First-principles data

* pseudomorphic niobium on a bare TiN (111) surface terminated by titanium, 2 atomic layers: r2SCAN+rVV10 (remark: the slab's magnetism may be an artefact) electronic work function (EWF) 4.60 eV, minimum first-layer–substrate Ti distance 2.84 Å, net atomic charge from Bader analysis, per first-layer atom -0.24 e, absolute value of the Hirshfeld-projected spin moment per atom, top layer 0.00 μB, surface-layer d-band centre with respect to the Fermi level 0.90 eV
* β-Ga2O3 (C2/m) with B on 4.17% of the Ga sites (1.6×10²¹ cm⁻³), periodic array of neutral dopants, site beside 4 O, at the undoped r2SCAN lattice, site symmetry m, no spin-orbit coupling: LAK on r2SCAN geometries (remark: not checked against measurements; another form is close in energy, and other methods may prefer it) ΔE_VBM (doped minus undoped, host cores aligned) 0.035 eV, valence-band-edge spectral weight after doping 75 %, projection of the VBM state onto B 0.0 %, shift of the conduction band minimum on doping, referenced to the host atomic cores 0.021 eV, Bloch spectral weight of the CB edge 97 %, B contribution to the conduction band minimum 0.7 %
* H-passivated Si(111) surface with one H per top-layer Si, ordered monolayer of the alkyne C12H5F17 (Si-H* + R-C≡CH → Si-CH=CHR*, R = 1H,1H,2H,2H-perfluorodecyl), 2-molecule cell, 3.13 molecules/nm²: optB88-vdW on rev-vdW-DF2 geometries (remark: this kind of calculation missed its lab check; such changes were mostly too negative) coating-induced work function change Δφ from the vacuum level shift under flat-band conditions 0.96 eV
* monoclinic HfO2 [P21/c], Sn on Hf's site next to a vacancy of O, in its lowest form at each charge: HSE06 (remark: not checked against measurements) V_rel (q = 0) 0.1 Å^3, rate of change of formation energy with (001) in-plane biaxial tensile strain at charge 0 16 meV/%, dE_f/dε (uniaxial stress ∥ [100], tensile ε > 0, q = 0) 33 meV/%
* Mo(N(CH3)2)3 adsorbed on Mo(110): r2SCAN+rVV10//rev-vdW-DF2 (remark: the same calculation in rev-vdW-DF2 missed its lab check) energy of formation from Mo(s), CH4(g), NH3(g) and H2(g) 3.61 eV
* one Ca atom on defect-free freestanding single-layer 1H-WSe2: RPBE on r2SCAN+rVV10 geometries (remark: not checked against measurements) activation energy for penetration of the sheet from the site where it lands 4.65 eV
* the gas-phase dissociation Mo(OMe)4⁺ → Mo(OMe)3⁺ + OCH3: ωB97M-V//ωB97X-D3(BJ) (remark: not checked against measurements; a ground state's spin is unsure) 0 K dissociation energy 3.34 eV
* silicon nitride (Si3N4) [P6_3/m], β-Si3N4 structure, equibiaxial tensile strain in the (11-20) plane, out-of-plane lattice relaxed: PBEsol true stress averaged over the two in-plane directions at ε_biax = 12% 39.4 GPa, true stress averaged over the two in-plane directions at ε_biax = 14% 42.8 GPa, true stress averaged over the two in-plane directions at ε_biax = 16% 45.6 GPa, true stress averaged over the two in-plane directions at ε_biax = 16.2% 45.8 GPa
* amorphous In-Zn oxide (In:Zn = 5:1), Zn atom (bonded to 4 O; 3.63 Å from the defect) at an O vacancy (charge +2; the missing O was bonded to 4 In and 1 Zn; nearest metals Zn at 2.2 Å, In at 2.5 Å, In at 2.6 Å, In at 2.7 Å and In at 2.8 Å): r2SCAN (remark: not checked against measurements; a learned potential made the glass; without the cell's charged background, about 0.2 eV higher per unit of positive charge; with the core hole its sign may differ) initial-state chemical shift of the Zn 1s binding energy from its mean in the defect-free film 0.21 eV, change in the atom's initial-state Zn 1s binding energy on introducing the defect 0.37 eV
* reaction TiCl4* + SiCl3* → TiCl3* + SiCl4* on Si-terminated TiSi(210) (axes b < c < a): RPBE//rev-vdW-DF2 (remark: this method puts whole depositions too far uphill) energy of reaction with all species adsorbed separately 0.95 eV
* clean and atomically smooth fcc Ir(100) surface, primitive in-plane cell: r2SCAN + Boltzmann transport (remark: this method missed its lab check) non-specularity 1 − p of electron scattering (0 if specular) 0.277, surface-scattering contribution to the resistivity–thickness product per surface, thick-film limit 2.05 μΩ cm nm, diffuse fraction (1 − p) for the unrelaxed atomic positions, 0 for mirror-like reflection 0.284, Δρ·d per surface, thick-film limit, p = 0 7.41 μΩ cm nm
* gas-phase dissociation Ga(NHMe) → Ga + NHMe: ωB97M-V//ωB97X-D3(BJ) (remark: not checked against measurements) bond dissociation energy D_0 3.31 eV
* SiO2(101) (α-cristobalite, 4.9 single silanols/nm²), band of the rock of CH3 bonded to C (the 2nd highest in wavenumber of 4 such; 4 modes per cell) at the reacting site after the step O-H* + Mo(NtBu)2(NMe2)2 → O-Mo(NtBu)2(NMe2)* + HNMe2, cell area 1.6 nm²: rev-vdW-DF2 (remark: such values missed their lab check in r2SCAN+rVV10; the product may have lower forms) intensity-weighted band centre (harmonic) 1009 cm^-1
* Al(N(CH3)3)* decomposition to Al* and N(CH3)3* on aluminum-terminated Al3Ta(110): r2SCAN+rVV10//rev-vdW-DF2 (remark: this method puts whole depositions too far uphill) energy of reaction with all species adsorbed separately -0.45 eV
* splitting of Ru(CH2CHCHCH)(CO)3* into co-products Ru(CO)3* and CH2CHCHCH* on the (0001) face of ruthenium: harmonic transition-state theory on optB88-vdW//rev-vdW-DF2 (remark: the same calculation in rev-vdW-DF2 missed its lab check on barriers; the barrier may be far too high, as the path may not begin at the reactant's lowest pose) decadic logarithm of the forward rate coefficient in s⁻¹ at 200 °C 8.3, decadic logarithm of the forward rate coefficient in s⁻¹ at 300 °C 9.4, decadic logarithm of the forward rate coefficient in s⁻¹ at 400 °C 10.1, log10(k_rev/s⁻¹) at 300 °C, per site at unit coverages 8.5
* Ti-doped m-Hf0.5Zr0.5O2 (P21/c), 6.25 cat% Ti, in-plane lattice fixed to the polar phase's (111) plane at +2% biaxial strain, most stable orientation of this phase, one Hf15Zr15Ti2O64 special quasirandom structure: LDA (remark: not checked against measurements) direction-averaged clamped-strain static permittivity 20.9, zero-frequency out-of-plane permittivity, strain-clamped, with long axis roughly 55° and twofold axis roughly 55° from the film normal and the normal in the obtuse monoclinic angle 21.6, average ion-clamped dielectric constant ε_∞ 5.45, smallest principal component of the clamped static dielectric tensor 17.0, intermediate principal value of the clamped static dielectric tensor 22.4, largest principal static dielectric constant at fixed strain 23.4
* thermal AB-cycle ALD of NiSi2 (A = Ni(CH2CHCH2)2, B = SiH3N(CH3)2) on Si-terminated NiSi2(111), doses: 10 Pa for 2 s then 100 Pa for 10 s, with 5 s purges: a mean-field microkinetic model on optB88-vdW//rev-vdW-DF2 (worse than guessing on published processes) (remark: this model missed its lab check; growth from the precursor alone may be false; the model has no sink for the precursor's carbon, so any that stays limits growth; saturation is unsure, as dense layers rebuild the surface; unlimited, CVD-like growth from an endless supply of gas, with solid C favoured; the amount may depend on the film's assumed reach; may be a numerical spike) net Ni atom uptake per ALD cycle at 300 °C 65 atoms/nm², net Si atom uptake per ALD cycle at 300 °C 130 atoms/nm²
* gas-phase reaction CoCp(CO)(CNMe) → CoCp(CO) + CNMe, CNMe: methyl isocyanide: ωB97M(2)//PBE0-D3(BJ) (remark: this method missed its lab check; far from the other functionals) ΔH_diss(298 K) of the bond 296.7 kJ mol⁻¹
* amorphous Ga-Zn mixed oxide with a molar Ga-to-Zn ratio of 1:2, Ga atom (bonded to 4 O; 3.47 Å from the defect) at an O vacancy (charge 0; the missing O was bonded to 2 Ga and 1 Zn; nearest metals Ga at 1.6 Å, Ga at 1.6 Å, Zn at 2.9 Å, Zn at 3.4 Å and Zn at 3.4 Å): r2SCAN (remark: not checked against measurements; a learned potential made the glass; includes a lasting rearrangement of the glass; with the core hole its sign may differ) initial-state chemical shift of the Ga 1s binding energy from its mean in the defect-free film -0.15 eV, change in the atom's initial-state Ga 1s binding energy on introducing the defect -0.41 eV
* freestanding (001)-oriented tetragonal ZrO2 (P42/nmc) thin film with a thickness of 5 cation layers, pristine surface, indexed using lattice parameters 3.6, 3.6 and 5.2 Å: r2SCAN+rVV10 (remark: not checked against measurements) surface energy per unit area (mean of both faces) 1.64 J/m2, ΔE vs. bulk monoclinic (P21/c) 590.3 meV per cation, energy of the parent bulk crystal relative to the bulk monoclinic (P21/c) phase 60.9 meV per cation, abs. face-to-face vacuum-level offset 0.01 eV
* gaseous Al(OSi(OSiH3)3)(CH3)2: ωB97X-D3(BJ) dipole moment 1.75 D
* (In, Lu)-codoped w-AlN with In on 4.17% and Lu on 4.17% of cation sites, cell and ions relaxed to zero stress, single Al44In2Lu2N48 SQS cell: r2SCAN (remark: the same calculation in r2SCAN+rVV10 missed its lab check) ε_∞ perpendicular to c 4.39, ion-clamped dielectric constant parallel to c 4.57
* gas-phase elimination of the SiCl3⁻ anion from Co(SiCl3)(CO)2⁻ to leave Co(CO)2: ωB97M-V//ωB97X-D3(BJ) (remark: not checked against measurements; the double hybrid and the other functionals disagree) 0 K dissociation energy 1.80 eV
* the reaction SiCl3CH3* → CH3* + SiCl3* on Ru/Si-terminated CsCl-type RuSi(110): rev-vdW-DF2 (remark: this method missed its lab check; DFT didn't follow the whole path; an earlier saddle may be higher; further bonds break past the saddle) E_TS − E_IS, with the adsorbed reactant as initial state 0.70 eV, apparent activation energy relative to the gas-phase reactant 0.23 eV
* one Fe atom on free-standing graphene with a divacancy whose 4 rim atoms each carry one H: r2SCAN+rVV10 (remark: this method missed its lab check) −ΔE_ads at the most stable site, relative to the free atom 1.49 eV, saddle-point energy for passing through, measured from the free-atom limit -0.76 eV, ΔE at the most stable site vs. bulk Fe 3.39 eV, E_f of the penetration transition state (μ_Fe = bulk Fe) 4.13 eV, energy of the most strongly bound site measured from the adatom state on the pristine sheet -0.83 eV, ΔE_TS for passing through the sheet (ref. adatom on pristine sheet) -0.10 eV
* aqueous complex formation ([Cd(H2O)7]^2+ + HO2^- = [Cd(HO2)(H2O)5]^+ + 2 H2O), ligand, in any protonation state: peroxide: r2SCAN-D4/SMD//B3LYP-D4 with no outer waters (remark: the same calculation in ωB97M-V/SMD missed its lab check; the method's mean absolute error on like measurements is 8.8 log units; a structure keeps a stray imaginary mode) binding constant expressed as log10 K at 25 °C 10.7
* CoSi2 [Fm-3m]: RPBE on rescaled r2SCAN geometries (remark: not checked against measurements) ballistic conductance per cross-sectional area of the bulk crystal for [100] transport at 300 K 0.787 ×10¹⁵ S/m²
* D0a MoNi3, in the setting with a < b: r2SCAN + Boltzmann transport (remark: this method missed its lab check) ρ_ph along the a axis at 673 K 108 μΩ-cm, b-axis phonon-limited resistivity at 673 K 23.7 μΩ-cm, ρ_c(673 K), phonon-limited 146 μΩ-cm, phonon-limited electrical resistivity at 673 K, averaged over directions 51.5 μΩ-cm
* clean (100) surface of tungsten, one impact of a neutral 25 eV He atom, 0° off-normal, 0 K slab, initial line of flight 1.46 and 1.59 Å from two W atoms of the top layer, depth z positive into the slab from the outermost host atom: r2SCAN molecular dynamics (remark: one trajectory, not a mean) substrate kinetic energy E_k at 0.4 fs 0.00 eV, substrate kinetic energy E_k at 2.3 fs 0.00 eV, substrate kinetic energy E_k at 4.1 fs 0.00 eV, substrate kinetic energy E_k at 6.1 fs 0.00 eV, substrate kinetic energy E_k at 8 fs 0.00 eV, substrate kinetic energy E_k at 10.2 fs 0.04 eV
* AlN(0001) slab in which three of every four top aluminum atoms carry NH2 and the fourth carries NH3, MoO2Cl2 adsorbed, 1.00 nm² supercell: transition-state theory on r2SCAN+rVV10 (remark: not checked against measurements; includes a surface proton's move; the polar slab has an unscreened field) activation energy of non-dissociative desorption at 250 °C (Arrhenius) 0.79 eV, log10 of the pre-exponential for desorption of the adsorbed molecule without reaction, in s⁻¹, at 250 °C 19.3, log10 of the rate constant for non-dissociative desorption in s⁻¹ at 150 °C 9.9, log10 of the rate constant for non-dissociative desorption in s⁻¹ at 250 °C 11.7, log10 of the rate constant for non-dissociative desorption in s⁻¹ at 350 °C 12.9
* initially clean Al(111) after adsorption of 21.8 H atoms per nm², reaction H(g) → H(surface), 0.83 nm² surface cell: RPBE//r2SCAN+rVV10 (remark: r2SCAN+rVV10 missed its lab check; a rebuilt layer, which a real surface needn't reach) average ΔE of reaction over the coverage range from zero to the present coverage -2.10 eV
* 4H-silicon carbide [P6_3mc], interstitial oxygen atom, 4H polytype, charge +1, spin 1/2, about Cs symmetry, nucleus: Si with 4 C at 1.86 to 1.89 Å, 4.41 Å from the atom with the most spin, mean of 2 alike: PBEsol on HSE06 geometries Voronoi spin population of the atom 0.009 electrons